PbCdTe2 (R-3m), Sb substituting for Pb, 1 in 7
functional: DFT (r2SCAN)
mean density of states in a window of roughly ±0.4 eV centred on E$_F$: 0.143 states/eV per atom

ZrNiAl (P$\bar{6}$2m, no. 189), $\mathrm{Ga_{Al}}$ defect, 16.7% Ga
functional: MS2
mean density of states in a window of roughly ±0.4 eV centred on E$_F$: 0.545 states/eV per atom